Simulation summary

* α-cristobalite SiO2(101) with 4.9 Si-H per nm², etch step (*O)3SiH + HF(g) + NH3(g) → (*O)3SiF + H2(g) + NH3(g) (HF replacing H, with NH3 as the proton's relay), 1.63 nm² supercell: HSE06-D3(BJ)//r²SCAN+rVV10 (remark: not checked against measurements) energy of co-adsorption of both molecules prior to reaction (exothermic negative) -0.90 eV, E(separated products) − E(separated reactants) -1.32 eV, reaction energy ΔEr (free reactants to adsorbed products, desorption excluded) -1.61 eV, energy required to desorb both gaseous products 0.28 eV
* Ge(110), with one H on each top Ge atom, etch step (*Ge)(*GeH)2GeF + HF(g) + NH3(g) → (*Ge)(*GeH)GeF2 + *GeH2 + NH3(g) (HF breaking the Ge-Ge chain bond, with NH3 as the proton's relay), 1.36 nm² cell: r²SCAN+rVV10 (remark: not checked against measurements) energy of co-adsorption of both molecules prior to reaction (exothermic negative) -1.02 eV, E(separated products) − E(separated reactants) 0.39 eV, reaction energy ΔEr (free reactants to adsorbed products, desorption excluded) 0.14 eV, energy required to desorb the volatile reaction product 0.25 eV
* β-Si3N4(0001) with 6.0 OH and 6.0 NH per nm², etch step (*N)SiF3 + HF(g) + H2O(g) → *NH + H2O(g) + SiF4(g) (HF breaking the last Si-N back bond, with H2O as the proton's relay; once the site has reacted with 2 HF), 1.50 nm² cell: rev-vdW-DF2//r²SCAN+rVV10 (remark: not checked against measurements; the surface is metastable, as it has a lower form) energy of co-adsorption of both molecules prior to reaction (exothermic negative) -1.19 eV, E(separated products) − E(separated reactants) -0.83 eV, reaction energy ΔEr (free reactants to adsorbed products, desorption excluded) -1.64 eV, energy required to desorb both gaseous products 0.81 eV
* Si(110) with a single hydrogen atom chemisorbed on each first-layer silicon atom, etch step (*Si)(*SiH)2SiF + HF(g) + HF(g) → (*Si)(*SiH)SiF2 + *SiH2 + HF(g) (HF breaking the Si-Si chain bond, with a second HF as the proton's relay), 1.25 nm² supercell: rev-vdW-DF2//r²SCAN+rVV10 (remark: not checked against measurements) energy of co-adsorption of both molecules prior to reaction (exothermic negative) -0.68 eV, E(separated products) − E(separated reactants) -0.27 eV, reaction energy ΔEr (free reactants to adsorbed products, desorption excluded) -0.52 eV, energy required to desorb the volatile reaction product 0.25 eV
* hydroxylated anatase TiO2 (001) surface, 4.7 terminal OH nm⁻², etch step *Ti + *OH + HF(g) + HF(g) → *Ti-F + HF(g) + H2O(g) (HF turning OH into H2O, with a second HF as the proton's relay), surface unit cell of 1.28 nm²: RPBE//r²SCAN+rVV10 (remark: not checked against measurements) E_ads of both molecules together before reaction (negative if bound) -0.73 eV, E_rxn at the best site found, isolated reactants to isolated products -0.53 eV
* Si0.5Ge0.5(100)(2×1) with one H per dimer atom, etch step (*Ge)2(*SiH)GeF + HF(g) + H2O(g) → (*Ge)(*SiH)GeF2 + *GeH + H2O(g) (HF breaking the Ge-Ge back bond, with H2O as the proton's relay), surface unit cell of 1.22 nm²: ωB97M-V//r²SCAN+rVV10 (remark: not checked against measurements; one random arrangement of the alloy) E_ads of both molecules together before reaction (negative if bound) -1.00 eV, E_rxn, isolated reactants to isolated products -0.02 eV, energy of the adsorbed products relative to the separated reactants, before desorption -0.50 eV, energy of the desorbed gaseous product relative to its adsorbed state 0.48 eV
* 4H-SiC(0001) with a monolayer of H (one on each outermost Si atom), etch step (*C)3SiH + H2O(g) + H2O(g) → (*C)3Si(OH) + H2(g) + H2O(g) (H2O replacing H, with a second H2O as the proton's relay), 0.98 nm² supercell: HSE06-D3(BJ)//r²SCAN+rVV10 with a ωB97M-V cluster correction (remark: not checked against measurements; on the hexagonally stacked one of this polytype's two terraces) energy of co-adsorption of both molecules prior to reaction (exothermic negative) -0.45 eV, E(separated products) − E(separated reactants) -0.90 eV, reaction energy ΔEr (free reactants to adsorbed products, desorption excluded) -1.20 eV, energy required to desorb both gaseous products 0.31 eV
* GaN(10-10), with one OH on each top Ga and one H on each top N, etch step *Ga + *OH + HCl(g) + H2O(g) → *Ga-Cl + H2O(g) + H2O(g) (HCl turning OH into H2O, with H2O as the proton's relay), 0.99 nm² cell: HSE06-D3(BJ)//r²SCAN+rVV10 (remark: not checked against measurements) energy of co-adsorption of both molecules prior to reaction (exothermic negative) -1.07 eV, E(separated products) − E(separated reactants) -0.66 eV, reaction energy ΔEr (free reactants to adsorbed products, desorption excluded) -1.52 eV, energy required to desorb both gaseous products 0.86 eV